Compound & Symmetry & Method & Calculated energy band gap [eV] \\
\hline
Ba2LaNbO6 & C2/m & DFT-LDA & 3.08 \\